DFT results

| compound | symmetry | case | method | remark | result |
|---|---|---|---|---|---|
| CGe3Si2 | P3m1 | - | r2SCAN | - | density of states within about 0.4 eV of the Fermi energy 0.078 states/eV per atom |
| PtS4Sn | P2/m | 2D sheet, 1 layer | HSE06 | - | computed energy gap 2.15 eV |
| Si2N2O | Cmc21 | - | LDA | - | computed energy gap 4.90 eV |
| GaInSe2 | P4/mmm | - | PBE | - | density of states within about 0.2 eV of the Fermi energy 0.386 states/eV per atom; Fermi velocity averaged over the Fermi surface 8.440 10⁵ m/s |
| rhombohedral B4C | R-3m | neutral B vacancy (next to 5 B and 1 C), 60-atom cell, C-rich | SevenNet-l3i5 (machine-learned potential) | - | ΔE_f 2.93 eV |
| Ga2SSe | - | chlorine replacing selenium in a sheet, 1 in 8 | PBE | doubtful: the k-mesh, or the interpolation on it, may be too coarse | computed largest gap near E_F 1.834 eV |
| β-Cl2Mg | - | 2D sheet, 3 layers | PBE+D3(BJ) | - | E_vac − E_CBM 2.30 eV |
| AgIn(11-20) surface | P3m1 | 9.8 Å film | PBE | - | surface energy 0.37 J/m² |
| CoNiSi4 | R-3m | - | PBEsol | - | density of states within about 0.4 eV of the Fermi energy 0.216 states/eV per atom |
| Cd3Zn3S4Se2 | P3m1 | P substituting for S (site 1 of 4), 1 in 12 | PBE | - | unit-cell edge length a 4.072 Å; c-axis lattice parameter 20.23 Å; average of the 4 shortest interatomic distances from the doping site 2.455 Å; relative change in mean atomic volume 0.033 % |
| NbS8Sn2W | Cm | 2D sheet, 1 layer | PBE+D3(BJ) | - | density of states within about 0.2 eV of the Fermi energy 0.370 states/eV per atom |
| AlGaRu2 | P4/mmm | - | PBEsol | - | second-order elastic constant C13 170.0 GPa; second-order elastic constant C33 336.4 GPa; second-order elastic constant C44 135.3 GPa; Poisson's ratio (Voigt–Reuss–Hill average) 0.288; v_L (polycrystal) 6.329 km/s; v_t (polycrystal) 3.456 km/s |